Simulation summary

Within PBEsol, Ga incorporated on the Sn sublattice in Mg2Sn2GeO8 [No. 12] (1 out of 4) is found to have a net spin magnetisation per cell of 0.999 μB and a largest single-site spin moment (m_max) of 0.205 μB.
Cu substituting for Mg in K2Mg2AsBi [P4mm] (1 in 8) was studied in WC (remark: doubtful), where its net spin magnetisation per cell equals 0.002 μB and its largest single-site spin moment (m_max) equals 0.000 μB.